Calculated properties

| Compound | System | Method | Remark | Solute binding energy at the most stable site relative to a substitutional site in bulk W, negative if bound [eV] |
|---|---|---|---|---|
| Ag impurity at the Sigma 3 (111) symmetric tilt boundary about [1-10] in bcc W | 0.70 nm² per solute atom | PBEsol | the same calculation in r2SCAN missed its lab check | -1.28 |